DFT results

| formula | symmetry | case | method | result |
|---|---|---|---|---|
| monoclinic Al$_3$As$_4$Ga$_3$Sb$_2$ | Cm | - | PET-OMat-S (machine-learned potential) | longitudinal sound speed in the polycrystalline material 4.799 km s⁻¹; transverse acoustic velocity v$_T$ in polycrystalline form 2.797 km s⁻¹; Debye temperature (elastic) 313.1 K |
| rhombohedral ordered Mo$_{0.25}$W$_{0.75}$S$_2$ | R3m | nanosheet, N = 2 layers | r²SCAN+D3(BJ) | orientationally averaged effective hole mass (harmonic average) 0.976 m_e |
| hexagonal GaMn$_3$ | P6$_3$/mmc | (0001) surface plane, 6.1 Å thick layer | LDA | mean density of states in a window of roughly ±0.2 eV centred on E$_F$ 1.359 states/eV per atom; spin polarization near E$_F$ 15.25 %; highest spin moment of any atom 0.274 Bohr magnetons |
| orthorhombic CuPt$_3$ | Pmmm | (110) surface plane, 9.0 Å thick layer | WC | mean density of states in a window of roughly ±0.2 eV centred on E$_F$ 1.296 states/eV per atom |